La4Ni3Pb4 [R3, #146], strontium on the lanthanum site (SrLa) (7-fold site), 1 out of 12 / r²SCAN+SOC (remark: doubtful: it includes the strain energy of another functional's geometry) / substitution energy: 0.31 eV
RbKMg2H6 [P4/mmm], Cs substituting for K, 1 in 4 / rev-vdW-DF2 (remark: doubtful: it includes the strain energy of another functional's geometry) / substitution energy: 0.48 eV
C2N3V2W3 [P3m1, #156], antimony on the tungsten site (Sb_W) (site 3 of 3), 1 out of 12 / DFT (r2SCAN) / substitution energy: 6.19 eV
W [Im-3m], Pt substituting for W, 1 in 32 / DFT (LDA) (remark: doubtful) / substitution energy: 0.86 eV
Mg2Cd3Zn3S8 [Pm], Cu substituting for Mg (site 2 of 2), 1 in 4 / DFT (PBEsol) / substitution energy: 3.08 eV
O4SiZn2-II, tellurium on the zinc site (TeZn), 1 out of 8 / DFT (r2SCAN) / substitution energy: 5.14 eV
Al3Ru2 [I4/mmm, #139], platinum on the aluminum site (PtAl) (next to 6 Al and 8 Ru), 1 out of 15 / hybrid DFT (HSE06) / substitution energy: 1.70 eV
β-Mg2O4Si, gallium on the silicon site (GaSi), 1 out of 4 / MACE-MPA-0 (machine-learned potential) / substitution energy: 3.55 eV
GaIn2Se3 [C2/m, #12], lead on the gallium site (PbGa), 1 out of 6 / HSE06+D3(BJ) (remark: doubtful: it includes the strain energy of another functional's geometry) / substitution energy: 1.29 eV
ordered Sn0.5Ge0.5Se2 [P1, #1], tellurium on the selenium site (TeSe) (site 3 of 4), 1 out of 24 / hybrid DFT (HSE06) (remark: doubtful: it includes the strain energy of another functional's geometry) / substitution energy: 0.42 eV
chalcopyrite BCuSe2, iridium on the copper site (IrCu), 1 out of 8 / r²SCAN-L (remark: doubtful: it includes the strain energy of another functional's geometry) / substitution energy: 2.46 eV
F7PbSb [P-1, #2], tin on the lead site (SnPb), 1 out of 4 / DFT (r2SCAN) (remark: doubtful: it includes the strain energy of another functional's geometry) / substitution energy: 0.70 eV
A15 PdV3, iridium on the vanadium site (Ir_V), 1 out of 24 / BEEF-vdW (remark: doubtful: it includes the strain energy of another functional's geometry) / substitution energy: -0.77 eV
Ag2CaIn2 [Fmmm, #69], sodium on the calcium site (NaCa), 1 out of 6 / DFT (r2SCAN) (remark: doubtful: it includes the strain energy of another functional's geometry) / substitution energy: 1.17 eV
MgNiP [P4/nmm], Ca substituting for Mg, 1 in 16 / rev-vdW-DF2 (remark: doubtful: it includes the strain energy of another functional's geometry) / substitution energy: -0.53 eV
Al2C5Hf2Si2 [R3m, #160], cadmium on the aluminum site (CdAl) (3-fold site), 1 out of 8 / DFT (PBEsol) / substitution energy: 3.85 eV
AgBa2In7 [C222, #21], tin on the indium site (SnIn) (site 1 of 5), 1 out of 21 / hybrid DFT (HSE06) / substitution energy: 0.07 eV
Ba2F4O3W [Cc, #9], phosphorus on the oxygen site (PO) (site 2 of 3), 1 out of 12 / WC (remark: doubtful: it includes the strain energy of another functional's geometry) / substitution energy: 6.50 eV
GeS2 [P42/nmc], Cd substituting for Ge, 1 in 8 / r²SCAN+D3(BJ) (remark: doubtful) / substitution energy: 1.86 eV
Al2C3Hf8N3 [P-3m1, #164], phosphorus on the nitrogen site (PN) (site 2 of 2), 1 out of 9 / DFT (r2SCAN) (remark: doubtful) / substitution energy: 2.59 eV
NbNi9Si2 [P4/mmm, #123], palladium on the nickel site (PdNi) (site 1 of 4), 1 out of 36 / DFT (PBEsol) / substitution energy: 0.42 eV
CoHfSi [Pnma, #62], scandium on the hafnium site (ScHf), 1 out of 8 / DFT (r2SCAN) / substitution energy: 0.11 eV
LiRhSbSc [F-43m, #216], nickel on the rhodium site (NiRh), 1 out of 8 / SevenNet-0 (machine-learned potential) / substitution energy: 0.71 eV
Pb5Sn3Te8 [Cmmm, #65], sodium on the lead site (NaPb) (site 3 of 3), 1 out of 10 / MACE-MPA-0 (machine-learned potential) (remark: doubtful: the cells may differ in a second way, such as a distortion that only some of them made, so their differences needn't come from the stated change) / substitution energy: -0.77 eV